Calculated properties

Ca2AlGaTa2O10 (space group C2, no. 5) by r²SCAN+D3(BJ) -> reciprocal of the direction-averaged inverse hole effective mass 2.426 mₑ
CaZrN2 (space group R-3m, no. 166) by M06-SX -> theoretical band gap 1.7 eV
Al3PAs2 (space group P3m1, no. 156) by PET-OMat-S+D3(BJ) (machine-learned potential) -> shear modulus (VRH average) 41.19 GPa, E_VRH 105.0 GPa, c11 140.6 GPa, c12 50.79 GPa, c13 40.99 GPa, c33 152.0 GPa
CuAg2Al (space group I4/mmm, no. 139), using the CuAg2In cell parameters by PET-MAD-S 1.6 (machine-learned potential) (remark: without LO-TO splitting) -> top zone-centre optical mode 183 cm^-1
BaHfRuAs2 (space group I-4m2, no. 119), using the BaTaRuAs2 cell parameters by HSE06 -> theoretical band gap 0.0 eV
Mg2ScSn (space group P4/mmm) by SOGGA -> Debye temperature (elastic) 395.9 K
MgCdZn2O4 (space group R3m, no. 160) by SevenNet-l3i5 (machine-learned potential) -> c44 25.08 GPa, Poisson's ratio from the Hill-averaged bulk and shear moduli 0.372, longitudinal sound speed in the polycrystalline material 5.580 km/s, transverse elastic wave velocity in the polycrystal 2.522 km/s, Debye temperature (elastic) 356.2 K
CaMoB4 (space group P6/mmm, no. 191) by PBEsol (remark: doubtful: two programs disagree under PBEsol) -> ab-plane electron-phonon resistivity at 300 K 10.54 uOhm cm, phonon resistivity ρ_ph parallel to c at T = 300 K 38.26 uOhm cm, λ_ep 0.353